[harmonic transition-state theory on r²SCAN+rVV10//rev-vdW-DF2] the reaction H2O* → OH* + H* on Mo(321) precovered with 2.4 (Cp) per nm², 1.67 nm² cell (remark: the same calculation in rev-vdW-DF2 missed its lab check on clean surfaces' barriers; the layer has a lower arrangement that the search missed; any barrier to entering the layer is left out): log10 of the reactive uptake coefficient at 300 °C, excluding site blocking by the layer = 0.0
[harmonic transition-state theory on RPBE//rev-vdW-DF2] BH3(ads) → BH2(ads) + H(ads) on Rh(211) with 1.7 nm⁻² of preadsorbed hexafluoroacetylacetonate, 1.78 nm² cell, hfac: hexafluoroacetylacetonate (remark: the layer has a lower arrangement that the search missed; the search may have missed a lower arrangement of the layer; any barrier to entering the layer is left out): log10 of the reactive uptake coefficient at 300 °C, excluding site blocking by the layer = 0.0